DFT results

Calculations on HfTaAg(100) surface [P4/nmm] (13.5 Å thin film) with HSE06 yield a calculated band gap of 0.00 eV.
Calculations on Cs₂CdGeTe₄(100) surface [I-42m] (13.5 Å thin film) with r²SCAN+D3(BJ) yield a calculated direct band gap of 1.323 eV.
With r2SCAN, we obtain for Cd₂ZrO₄ [P4₃22] a formation energy from the elements of -2.30 eV per atom.
With PET-OMat-S (machine-learned potential), we obtain for the neutral P vacancy in CaMnNiP₂ [I-4m2] (25-atom simulation cell, with respect to the elemental phases) a formation energy E_f of 2.79 eV.
Calculations on PbSnSSe [Cm] with PBEsol yield a formation energy from the elements of -0.50 eV per atom.
With HSE06, we obtain for ScAg₈Zn₂(110) surface [C2/m] (4.0 Å thin film) a DOS within ~0.2 eV of E_F of 0.396 states/eV per atom.
Calculations on ZrTaCo₃Ni [R3m] with LDA (remark: doubtful: the smearing may have much effect on the result) yield a net spin moment of 0.00 μ_B/atom.
Calculations on Bi on the Mg site (11-fold site) in beta′-Mg₉Si₅ (substituted fraction x = 1/18) with r2SCAN yield an a of 7.190 angstrom, a lattice parameter c of 12.38 angstrom, an average nearest-neighbor distance at the 11-coordinate dopant site of 3.183 angstrom and a ΔV/V (per-atom volumes) of 2.245 %.
Calculations on the (11-20) surface of MgZnIn [P-6m2] (11.6 Å film) with HSE06 yield a DOS within ~0.2 eV of E_F of 0.353 states/eV per atom.
With optB88-vdW, we obtain for P substituting for O in Rb3WO3F3 [R3] (1 in 9) a cell spin magnetic moment of 1 μB and a maximum local spin moment of 0.717 μB.
With LDA, we obtain for the neutral K vacancy in RbKAlF₅ [Pmmm] (32-atom simulation cell, with respect to the elemental phases) (remark: doubtful: it includes the strain energy of another functional's geometry) a formation energy E_f of 7.32 eV.
With PBEsol, we obtain for the neutral Zr vacancy (12-fold site) in Zr₃Co₄Ge₂Si₂ [Immm] (cell size N_atoms = 33) a DOS within ~0.4 eV of E_F of 0.790 states/eV per atom.